Calculated properties

Calculations on nitrogen at the sulfur position in Ag2SnSeS2 (space group Cmc21) with r2SCAN+rVV10 with HSE06 band edges yield a (+/0) defect level above the top of the valence band of 0.15 eV, a (+/0) defect level below the bottom of the conduction band of 0.89 eV, a (0/−) defect level above the top of the valence band of 0.76 eV and a (0/−) defect level below the bottom of the conduction band of 0.29 eV. With r2SCAN, we obtain for a (110)-oriented surface of Dy2Au2In (space group P4/mbm) (top layer a half-occupied layer of In, then Dy) a surface energy γ of 1.26 J/m^2. Calculations on magnesium at the hafnium position paired with fluorine at the oxygen position in ordered Hf0.5Zr0.5O2 (space group Pc) (an ordered alloy) with PBE0 yield a binding energy (energy cost of separating the pair) for (F_{O}–Mg_{Hf})′ formed from F_{O}^• + Mg_{Hf}′′ of 0.86 eV. With r2SCAN, we obtain for a (001)-oriented surface of Sr3Cu2Ga4 (space group C2/m) (top layer Cu, then Sr) a work function of 3.07 eV.